Simulation summary

* CdAg₂GeS₄ (Pna2₁), conduction-band electrons: HSE06 + SOC thermopower at 600 K for a doping level of 1e+18 cm⁻³ -374 uV/K, thermopower at 600 K for a doping level of 1e+19 cm⁻³ -187 uV/K, thermopower at 600 K for a doping level of 1e+20 cm⁻³ -60 uV/K
* Cd₂Na₁₄O₉ (P3̄), hole transport: HSE06 + SOC (remark: The holes are so heavy that they may hop rather than move in bands, which the calculation assumes) thermopower at 600 K for a doping level of 1e+18 cm⁻³ 902 uV/K, thermopower at 600 K for a doping level of 1e+19 cm⁻³ 704 uV/K, thermopower at 600 K for a doping level of 1e+20 cm⁻³ 505 uV/K, thermopower at 600 K for a doping level of 1e+21 cm⁻³ 308 uV/K